Simulation summary

Task: estimate the r²SCAN result for interstitial Na in cubic SrTiO3 (space group Pm-3m).
Answer: QTAIM charge of the Na atom with the defect in the +1 charge state 0.82 e

Task: estimate the r²SCAN result for a Na substitutional on Ga (Na_Ga) in ZnInGaO4 (space group R3m).
Answer: QTAIM charge of the Na atom with the defect in the 0 charge state 0.85 e and QTAIM charge of the Na atom with the defect in the -2 charge state 0.85 e

Q: What does r²SCAN give for Na on Si's site in Si2ON2 (space group Cmc21) (remark: this charge state isn't settled)?
A: The QTAIM charge of the Na atom with the defect in the +3 charge state is 0.89 e, the QTAIM charge of the Na atom with the defect in the +1 charge state is 0.87 e and the QTAIM charge of the Na atom with the defect in the -3 charge state is 0.83 e.

Task: estimate the r²SCAN result for Na at an interstitial site (Na_i) in ferroelectric LiNbO3 (remark: the guest may have taken a host atom's site).
Answer: QTAIM charge of the Na atom with the defect in the +1 charge state 0.87 e

Task: estimate the r2SCAN+rVV10 result for Na on Ge's site in α-GeSe (space group Pnma).
Answer: QTAIM charge of the Na atom with the defect in the -1 charge state 0.85 e

Task: estimate the r²SCAN result for Na at an interstitial site (Na_i) in HfZrO4 (space group P-1) (alloy with an ordered atomic arrangement).
Answer: QTAIM charge of the Na atom with the defect in the +1 charge state 0.82 e

Task: estimate the r²SCAN result for interstitial Na in beta-MoSi2 (space group P6222) (remark: may be far off, from a poor partition).
Answer: QTAIM charge of the Na atom with the defect in the +1 charge state 0.70 e and QTAIM charge of the Na atom with the defect in the 0 charge state 0.70 e

Q: What does r²SCAN give for Na at an interstitial site (Na_i) in ZnO?
A: The QTAIM charge of the Na atom with the defect in the +1 charge state is 0.82 e.